First-principles data

We ran hybrid DFT (HSE06) on PaTi2O6 (space group P-31m) and found that its calculated bandgap is 1.30 eV.
We ran hybrid DFT (HSE06) on ScRu2RhC (space group P4/mmm) and found that its calculated bandgap is 0.00 eV.
When Co3Ir (space group Pmmn) is calculated with hybrid DFT (HSE06), the calculated bandgap is 0.00 eV.
We ran r2SCAN+rVV10 on C14H10BrNS (space group P-1) and found that its calculated bandgap is 3.49 eV.
When Mg3Nb2O8 (space group C2/m) is calculated with hybrid DFT (HSE06), the calculated bandgap is 5.93 eV.
We ran hybrid DFT (HSE06) on Ni3Mo2O8(SeO3) (space group P-1) and found that its calculated bandgap is 3.52 eV.
We ran DFT (r2SCAN) on SrPtAu11 (space group C2/m) and found that its calculated bandgap is 0.00 eV.
When Ca5N2Se2 (space group C2/m) is calculated with DFT (r2SCAN), the calculated bandgap is 1.68 eV.
We ran hybrid DFT (HSE06) on NaTi2N3 (space group Cmcm) and found that its calculated bandgap is 0.82 eV.
We ran hybrid DFT (HSE06) on Ni5O8 (space group Imm2) and found that its calculated bandgap is 1.49 eV.
We ran hybrid DFT (HSE06) on CsTl2ZnCl5 (space group I4/mcm) and found that its calculated bandgap is 4.38 eV.
We ran hybrid DFT (HSE06) on Cs2Fe2Br7 (space group Cm) and found that its calculated bandgap is 2.12 eV.
We ran hybrid DFT (HSE06) on copper(I) arsenide (space group Pm-3m) and found that its calculated bandgap is 0.00 eV.
We ran hybrid DFT (HSE06) on Sr6Bi3P (space group P21/c) and found that its calculated bandgap is 0.85 eV.
When C28H26N4O6 (space group P-1) is calculated with hybrid DFT (HSE06), the calculated bandgap is 3.31 eV.
When NaSiP (space group Cmcm) is calculated with hybrid DFT (HSE06), the calculated bandgap is 0.00 eV.